Task: estimate the r2SCAN result for FePt3 (Cmmm).
Answer: 3d orbital population per Fe atom (occupied states) 6.4, centre of gravity of the occupied Fe 3d states with respect to the Fermi energy -3.78 eV, 5d orbital population per Pt atom (occupied states) 9.0 and centre of gravity of the occupied Pt 5d states with respect to the Fermi energy -3.73 eV

Task: estimate the r2SCAN result for TiVMoPt intermetallic (F-43m).
Answer: 3d orbital population per Ti atom (occupied states) 2.8, centre of gravity of the occupied Ti 3d states with respect to the Fermi energy -2.53 eV, 3d orbital population per V atom (occupied states) 3.8, centre of gravity of the occupied V 3d states with respect to the Fermi energy -2.13 eV, 4d orbital population per Mo atom (occupied states) 5.6 and centre of gravity of the occupied Mo 4d states with respect to the Fermi energy -2.23 eV

Task: estimate the r²SCAN+rVV10 result for La5Co2Te2 (lanthanum cobalt telluride) (Cmcm).
Answer: 5s orbital population per Te atom (occupied states) 1.6, centre of gravity of the occupied Te 5s states with respect to the Fermi energy -11.96 eV, 5p orbital population per Te atom (occupied states) 4.4 and centre of gravity of the occupied Te 5p states with respect to the Fermi energy -3.74 eV

Task: estimate the r2SCAN result for Ba3Al2Ge2 (barium aluminum germanide) (Immm).
Answer: N_5d(E_F) of Ba in states/(eV·Ba atom) 0.55, N_3p(E_F) of Al in states/(eV·Al atom) 0.25, N_4s(E_F) of Ge in states/(eV·Ge atom) 0.007 and N_4p(E_F) of Ge in states/(eV·Ge atom) 0.14

Q: What does r2SCAN give for TbCoSi (terbium cobalt silicide) (P4/nmm)?
A: The position of the reflectivity dip is 420 nm and the reflectivity at the dip wavelength is 35 %.

Task: estimate the r2SCAN result for V7Fe (I4/mmm).
Answer: 3d orbital population per V atom (occupied states) 4.0, centre of gravity of the occupied V 3d states with respect to the Fermi energy -1.47 eV, 3d orbital population per Fe atom (occupied states) 6.8 and centre of gravity of the occupied Fe 3d states with respect to the Fermi energy -2.15 eV

Task: estimate the r2SCAN result for La2CoCuAg intermetallic (P21/m).
Answer: mean atomic volume 23.7 Å3/atom

Task: estimate the r2SCAN result for Ca2PdCu4Ga3 (P-4m2).
Answer: imaginary part of the interband dielectric function at 0.5 eV 88, imaginary part of the interband dielectric function at 0.75 eV 51, imaginary part of the interband dielectric function at 1 eV 33, imaginary part of the interband dielectric function at 1.25 eV 24, imaginary part of the interband dielectric function at 1.5 eV 16 and imaginary part of the interband dielectric function at 2 eV 8.4

Task: estimate the r2SCAN result for NbCrRuZn intermetallic (F-43m).
Answer: N_4d(E_F) of Nb in states/(eV·Nb atom) 0.067, N_3d(E_F) of Cr in states/(eV·Cr atom) 0.077, N_4d(E_F) of Ru in states/(eV·Ru atom) 0.026 and N_3d(E_F) of Zn in states/(eV·Zn atom) 0.002

Q: What does r2SCAN give for HfZrNiSi2 (hafnium zirconium nickel silicide) (C2/m)?
A: The reflectance at 450 nm is 44 %, the reflectance at 550 nm is 48 %, the reflectance at 633 nm is 53 % and the reflectance at 650 nm is 53 %.

Task: estimate the r2SCAN result for ScMnPdPt intermetallic (Pmmm).
Answer: calculated E_gap with SO coupling 0.00 eV

Task: estimate the r2SCAN result for Y2Ni5Si3 (yttrium nickel silicide) (Ibam).
Answer: enthalpy of formation -0.71 eV per atom

Q: What does r2SCAN give for Li3PaV2S6 (lithium protactinium vanadium sulfide) (C2/m)?
A: The hole effective mass along [101] is 7.7 m₀, the hole effective mass along [010] is 15 m₀ and the effective hole mass 4° away from the [10−1] direction is 17 m₀.

Task: estimate the r2SCAN result for Nb6FeGa2 (P-62m).
Answer: L* 79, a* value 1, CIELAB b* 2 and chroma C* 2

Q: What does r2SCAN give for TiNi intermetallic (P-3)?
A: The imaginary part of the interband dielectric function at 3 eV is 22 and the imaginary part of the interband dielectric function at 5 eV is 12.

Task: estimate the r2SCAN result for Sr2ZnPN (P21/m).
Answer: elastic shear modulus 36.7 GPa, Young's modulus (Y) 91.4 GPa, Poisson's coefficient ν 0.25, ρ_calc 4.37 g/cc, modulus of hydrostatic compression 58.9 GPa and universal anisotropy 0.29

Task: estimate the GW (G0W0 from r²SCAN) result for Gd2S3-type Sc2O3 (Pnma).
Answer: calculated minimum vertical gap between the valence and conduction bands 4.54 eV, quasiparticle renormalization factor Z at the VBM 0.76 and Z_CBM 0.80
Experimentally, Sc2O3 (Ia-3) has a band gap of 5.7 eV.

Q: What does r2SCAN give for TiCuIn2 (P4/mmm)?
A: The position of the reflectivity dip is 450 nm and the reflectivity at the dip wavelength is 42 %.

Q: What does r2SCAN give for AsFeSe (P21)?
A: The 4p orbital population per Se atom (occupied states) is 4.3 and the VBM-referenced center of mass of the occupied Se 4p partial DOS is -4.08 eV.

Q: What does r²SCAN+rVV10 shifted to the HSE06 gap give for ClGdI2 (C2/m)?
A: The n (λ = 589 nm, E at 46° to c) is 1.91, the index of refraction along b at a wavelength of 589 nm is 1.93 and the index of refraction at 589 nm along a principal axis tilted 27° from a is 2.02.

Task: estimate the r2SCAN result for sulvanite-type Cu3Se4Ta.
Answer: zz component of the Cu electric-field-gradient tensor in its principal axis system -1.47 ×10²¹ V/m², Cu-site field-gradient asymmetry parameter 0.00, Cu quadrupolar coupling constant C_Q (absolute value) 7.84 MHz, highest Cu NQR frequency 3.92 MHz, zz component of the Ta electric-field-gradient tensor in its principal axis system 0.00 ×10²¹ V/m² and zz component of the Se electric-field-gradient tensor in its principal axis system -7.64 ×10²¹ V/m²

Q: What does r2SCAN give for NbNi2Pt2 intermetallic (C2/c)?
A: The total DOS at the Fermi energy calculated with SOC is 0.83 per eV per atom and the spin-orbit-corrected cohesive energy E_coh is 5.56 eV per atom.

Q: What does r2SCAN give for La2NbIr3Ge4 (lanthanum niobium iridium germanide) (P-4m2)?
A: The reflectance at 450 nm is 47 %, the reflectance at 550 nm is 47 %, the reflectance at 633 nm is 49 % and the reflectance at 650 nm is 50 %.

Q: What does r²SCAN+rVV10 shifted to the HSE06 gap give for ordered Rb1.5Na0.5AuAs (Pm)?
A: The calculated onset–gap separation (E_onset − E_gap) is 0.36 eV, the direct-transition absorption onset at α = 10 × 10⁴ cm⁻¹ is 2.17 eV, the direct absorption coefficient at 589 nm is 7.5 per μm and the maximum theoretical PV efficiency for a 0.5-micrometer-thick absorber (direct absorption only) is 23.9 %.